Computed values

InGaZnO₄ (amorphous, low density, 5.53 g/cm³), In atom (bonded to 5 O; to 6 O without the defect; 2.58 Å from the defect) at an O vacancy holding one H (charge -1; as H on metal; the missing O was bonded to 2 In, 1 Ga and 1 Zn; nearest metals Zn at 1.9 Å, Ga at 2.0 Å, In at 2.6 Å, In at 2.8 Å and Ga at 3.2 Å)
functional: LAK on r2SCAN geometries
remark: such values missed their lab check, which had only other elements; a learned potential made the glass; metals trap two of the electrons, and in HSE06 such forms are almost never as stable as charge +1
indium-115 quadrupolar coupling C_Q: 231 MHz